Calculated properties

| formula | symmetry | method | result |
|---|---|---|---|
| CaPbSiO5 | C2/c, No. 15 | r2SCAN shifted to the HSE06 gap | long-wavelength refractive index 1.89; electronic contribution to the dielectric constant 3.56; refractive index n (λ = 589 nm) 1.93; Δn(λ → ∞) 0.051; birefringence value (Δn) at λ = 589 nm 0.054; reciprocal dispersive power 26 |
| Rb5InPb8 | R-3m, No. 166 | r2SCAN shifted to the HSE06 gap with spin–orbit coupling | long-wavelength refractive index 5.04; electronic contribution to the dielectric constant 25.4; refractive index n (λ = 589 nm) 2.95; Δn(λ → ∞) 1.121; birefringence value (Δn) at λ = 589 nm 1.505; threshold energy for direct absorption of 1 per micrometer 0.47 eV |
| V4O3F9 | P1 | r2SCAN+U shifted to the HSE06 gap | long-wavelength refractive index 1.93; electronic contribution to the dielectric constant 3.73; refractive index n (λ = 589 nm) 2.09; Δn(λ → ∞) 0.436; birefringence value (Δn) at λ = 589 nm 0.632; threshold energy for direct absorption of 1 per micrometer 2.54 eV |
| Rb2VI5 | Cm, No. 8 | r2SCAN+U+rVV10 shifted to the HSE06 gap | long-wavelength refractive index 1.95; electronic contribution to the dielectric constant 3.80; refractive index n (λ = 589 nm) 2.13; Δn(λ → ∞) 0.088; birefringence value (Δn) at λ = 589 nm 0.123; threshold energy for direct absorption of 1 per micrometer 2.33 eV |
| Sn2S3 (tin sesquisulfide) | P21/m, No. 11 | r2SCAN+rVV10 shifted to the HSE06 gap | long-wavelength refractive index 3.17; electronic contribution to the dielectric constant 10.0; refractive index n (λ = 589 nm) 3.78; Δn(λ → ∞) 0.142; birefringence value (Δn) at λ = 589 nm 1.048; threshold energy for direct absorption of 1 per micrometer 1.21 eV |
| fresnoite-type K2V3O8 | - | r2SCAN+U shifted to the HSE06 gap | long-wavelength refractive index 1.89; electronic contribution to the dielectric constant 3.57; refractive index n (λ = 589 nm) 1.96; Δn(λ → ∞) 0.022; birefringence value (Δn) at λ = 589 nm 0.024; reciprocal dispersive power 13 |
| Cs2TiSe3 | Cmcm, No. 63 | r2SCAN+rVV10 shifted to the HSE06 gap | long-wavelength refractive index 2.37; electronic contribution to the dielectric constant 5.59; refractive index n (λ = 589 nm) 2.24; Δn(λ → ∞) 0.385; birefringence value (Δn) at λ = 589 nm 0.624; threshold energy for direct absorption of 1 per micrometer 1.75 eV |
| Li3CaP2 | Immm | r2SCAN shifted to the HSE06 gap | long-wavelength refractive index 2.72; electronic contribution to the dielectric constant 7.38; refractive index n (λ = 589 nm) 3.17; Δn(λ → ∞) 0.236; birefringence value (Δn) at λ = 589 nm 0.394; threshold energy for direct absorption of 1 per micrometer 2.02 eV |
| Cu2FeF9 | P-3m1, No. 164 | r2SCAN+U shifted to the HSE06 gap | long-wavelength refractive index 1.93; electronic contribution to the dielectric constant 3.72; refractive index n (λ = 589 nm) 2.11; Δn(λ → ∞) 0.023; birefringence value (Δn) at λ = 589 nm 0.045; reciprocal dispersive power 5.7 |
| CsSmMgCl6 | P312, No. 149 | r2SCAN+rVV10 shifted to the HSE06 gap | long-wavelength refractive index 1.62; electronic contribution to the dielectric constant 2.63; refractive index n (λ = 589 nm) 1.64; Δn(λ → ∞) 0.011; birefringence value (Δn) at λ = 589 nm 0.012; reciprocal dispersive power 43 |
| Ti4OTe9I4 | C2/c, No. 15 | r2SCAN+rVV10 shifted to the HSE06 gap | long-wavelength refractive index 3.16; electronic contribution to the dielectric constant 9.99; refractive index n (λ = 589 nm) 3.46; Δn(λ → ∞) 0.334; birefringence value (Δn) at λ = 589 nm 0.404; threshold energy for direct absorption of 1 per micrometer 1.36 eV |
| BaCu4P10 | R3m, No. 160 | r2SCAN shifted to the HSE06 gap | long-wavelength refractive index 3.25; electronic contribution to the dielectric constant 10.6; refractive index n (λ = 589 nm) 3.62; Δn(λ → ∞) 0.051; birefringence value (Δn) at λ = 589 nm 0.023; threshold energy for direct absorption of 1 per micrometer 0.97 eV |